{"formula": "O vacancy close to the o-HfO₂(100)/a-SiO₂ heterointerface", "case": "5.8 Å into the orthorhombic HfO2 from interface 1, total charge 0, reaction: among the atoms of the O vacancy + H2, a step that breaks Hf-H and forms Hf-H and Hf-H", "xc": "HSE", "remark": "one path at one site in one model; the start was held apart, and is no minimum; not checked against measurements", "reaction energy [eV]": -0.84}